At the r2SCAN level, GaN (space group P6₃mc) (wurtzite-type, stretched along [101̄1] with transverse and shear stresses relaxed to zero) shows an ε_trans (⊥ load, ⊥ [1̄21̄0]) at ε_axial = +1% of -0.3 %, an ε_trans (⊥ load, ⊥ [1̄21̄0]) at ε_axial = +2.5% of -0.9 %, an ε_trans (⊥ load, ⊥ [1̄21̄0]) at ε_axial = +5% of -1.7 %, an ε_trans (⊥ load, ⊥ [1̄21̄0]) at ε_axial = +7.5% of -2.6 %, an ε_trans (⊥ load, ⊥ [1̄21̄0]) at ε_axial = +10% of -3.4 % and an ε_trans (⊥ load, ⊥ [1̄21̄0]) at ε_axial = +12.5% of -4.2 %.